1. FePdPt2 (P4/mmm), uniaxial strain ∥ [110]: +1.5%: DFT (PBEsol) (remark: without LO-TO splitting) highest phonon wavenumber at q = 0 (without LO–TO splitting) 221 1/cm